DFT results

Ag<sub>2</sub>Sn<sub>3</sub> (P-3m1, No. 164) / MACE-MPA-0 (machine-learned potential) / volume per atom: 25.5 Å³/atom
CaLaCoCu (C2, No. 5) / HSE06 / volume per atom: 22.9 Å³/atom
pyrite-type GeN2 (Pa-3), +1% biaxial strain in the (001) plane / r2SCAN+D3(BJ) / volume per atom: 8.6 Å³/atom
NaIBr<sub>2</sub> (R-3m, No. 166) / PBEsol / volume per atom: 37.1 Å³/atom